Simulation summary

AlBAs2 [R3m, No. 160] by SevenNet-l3i5 (machine-learned potential) => volume 18.9 Å³ per atom
WNbSi4 [C2/m, No. 12], (001)-plane biaxial strain: -2% by DFT-r2SCAN => volume 13.6 Å³ per atom
PdHfSe4 [P2/m, No. 10], (100)-plane biaxial strain: +1% by rev-vdW-DF2 => volume 22.9 Å³ per atom
ordered Cd0.2Zn0.8Se [R3m, No. 160], (0001)-plane biaxial strain: -1% by DFT-PBEsol => volume 23.2 Å³ per atom